compound & system & method & remark & result \\
\hline
bare Ru(0001) & reaction MoCl5 → MoCl4* + Cl* at a full inhibitor layer of butanethiol (bound by BuSH → C4H9S* + ½ H2; 5.7 per nm²), 1.57 nm² cell & rev-vdW-DF2//r²SCAN+rVV10 & not checked against measurements; the inhibitors move aside, over an unknown barrier & ΔE_rxn (separated reactants → adsorbed products) -1.22 eV \\
amorphous HfO2 surface bearing 6.7 OH groups per nm² & reaction EtOH → OEt* + H* (by O-H scission; EtOH = ethanol), 1.19 nm² cell & optB88-vdW//r²SCAN+rVV10 & not checked against measurements; one patch of a glass that a learned potential made & ΔE_rxn (separated reactants → adsorbed products) -0.99 eV \\
surface reaction cyclo[CH2CH2CH2CH2CH2](ads) → cyclo[CH2CH2CH2CH2CH](ads) + H(ads) on RhAl(110) with mixed Al/Rh termination & - & rev-vdW-DF2 & not checked against measurements & reaction energy E_rxn, non-interacting separate adsorbates 0.40 eV \\
conversion of surface-bound cyclopentadienyl into surface-bound cyclo[CCHCHCHCH] and an adsorbed hydrogen atom on the N/Ti-terminated (100) face of TiN & - & optB88-vdW//rev-vdW-DF2 & not checked against measurements & reaction energy E_rxn, non-interacting separate adsorbates 1.56 eV \\
amorphous SiO2 surface bearing 4.1 OH groups per nm² & reaction O-[C3H9Si]* + Ru(EtCp)(dmpd) → O-Ru(EtCp)* + [C3H9Si]dmpd (Ru(EtCp)(dmpd) = (2,4-dimethylpentadienyl)(ethylcyclopentadienyl)ruthenium) at a full inhibitor layer of (dimethylamino)trimethylsilane (bound by SiMe3(NMe2) + H* → SiC3H9* + C2H7N; 2.8 per nm²), less one molecule per cell,, 1.45 nm² cell & optB88-vdW//r²SCAN+rVV10 & not checked against measurements; one patch of a glass that a learned potential made; the separated products may be too high; the slab has a lower form & ΔEr for non-interacting reactants going to non-interacting products 2.85 eV \\
CCCCC_ad → CCCC_ad + Cad step on the Ru/Si-terminated RuSi(110) slab (CsCl-type lattice) & - & optB88-vdW//rev-vdW-DF2 & not checked against measurements; the surface itself rearranges & reaction energy E_rxn, non-interacting separate adsorbates 0.18 eV \\
dissociation of adsorbed AlBrI into adsorbed AlBr and I on the Al/Sc-terminated Al3Sc(111) surface & - & RPBE//rev-vdW-DF2 & this method puts whole depositions too far uphill & reaction energy E_rxn, non-interacting separate adsorbates -0.25 eV \\
a-InGaZnO4 & reaction Ga-O + H2 → Ga-H + H-O of one molecule with one Ga-O bond, lowest found in a search over such bonds & rev-vdW-DF2 on r²SCAN+rVV10 geometries & the same calculation in r2SCAN+rVV10 missed its lab check on reaction energies; a learned potential made the glass; the search is unsure in glasses with a metal; reducing the cations instead may be far more favourable & energy of reaction from the separated gas molecule and glass, negative when energetically favored -0.01 eV \\
CHCC(C)CHCHC* + O* → CCHCHC(C)CC* + OH* on Ir(211) & - & optB88-vdW//rev-vdW-DF2 & not checked against measurements & reaction energy E_rxn, non-interacting separate adsorbates 0.34 eV \\
bare (110) face of molybdenum & reaction BuCHCH2 → C6H11* + H* (by C-H scission; BuCHCH2 = 1-hexene), 1.12 nm² cell & RPBE//r²SCAN+rVV10 & not checked against measurements & ΔE_rxn (separated reactants → adsorbed products) -0.91 eV \\
amorphous Si3N4 with 4.3 NH2 and 4.3 NH per nm² & reaction NH2* + Si(OH)(OtBu)3 → C12H27O4Si* + NH3 (Si(OH)(OtBu)3 = tris(tert-butoxy)(hydroxy)silane), 1.16 nm² cell & ωB97M-V//r²SCAN+rVV10 & not checked against measurements; its edge-sharing tetrahedra may be unusually reactive; one patch of a glass that a learned potential made; the slab has a lower form & ΔEr for non-interacting reactants going to non-interacting products -1.70 eV; E(separated products) − E(separated reactants), with the surface annealed -1.93 eV \\
reaction Mo((CH3)3CN)(N(CH3)2)* → Mo(N(CH3)2)* + (CH3)3CN* on Si-terminated Mo5Si3(110) & - & optB88-vdW//rev-vdW-DF2 & this method puts whole depositions too far uphill; a ligand is bound by another atom than usual & reaction energy E_rxn, non-interacting separate adsorbates -0.06 eV \\
cyclo[C(CH2CH3)(SiI3)CHCHCHCH]* → EtCp* + SiI3* on Ni/Si-terminated NiSi(111) & - & r²SCAN+rVV10//rev-vdW-DF2 & not checked against measurements & reaction energy E_rxn, non-interacting separate adsorbates -1.79 eV \\
HCN* → CN* + H* on W(110) & - & RPBE//rev-vdW-DF2 & not checked against measurements & reaction energy E_rxn, non-interacting separate adsorbates -0.04 eV \\
amorphous Al2O3 surface bearing 7.2 OH groups per nm² & reaction [C2H5O]* + Ru(EtCp)2 → EtCp* + [C2H5O]Ru(EtCp) (Ru(EtCp)2 = bis(ethylcyclopentadienyl)ruthenium) at a full inhibitor layer of ethanol (bound by EtOH + OH* → C2H5O* + H2O; 5.4 per nm²), less one molecule per cell,, 1.11 nm² cell & rev-vdW-DF2//r²SCAN+rVV10 & not checked against measurements; one patch of a glass that a learned potential made; the slab has a lower form & ΔEr for non-interacting reactants going to non-interacting products 3.59 eV \\
AlHF* → AlH* + F* on Rh(111) & - & rev-vdW-DF2 & this method puts whole depositions too far uphill; a bond is so stretched that an adsorbate may be little more than its pieces & reaction energy E_rxn, non-interacting separate adsorbates 2.23 eV \\